Simulation summary

r2SCAN+U+rVV10 run on CuPd(HCO₃)(NO₃)₃ in No. 2 finished: bulk modulus K = 27 GPa
r²SCAN run on ZrAs₂ in No. 129 finished: bulk modulus K = 117 GPa